Computed values

At the r2SCAN level, TmMoO4F in P21/c shows a bulk over shear modulus of 2.23, a longitudinal sound speed of 5.09 km/s, a transverse sound speed of 2.70 km/s, a mean sound speed of 3.02 km/s, a Debye temperature of 378 K and a minimum lattice thermal conductivity of 1.0 W/(m K).